Compound, System, Theory, Remark, (+2/+1) charge transition level above the VBM of GaAs [eV]
As vacancy close to the interface between Al2O3 and the As-terminated GaAs(001) surface, "9.4 Å into the GaAs from interface 1, the upper As-terminated (001) face of GaAs against Al2O3, at a site bonded to 4 Ga", HISS, one site in one model; one charge is only metastable; the same calculation in HSE06 missed its lab check, -0.02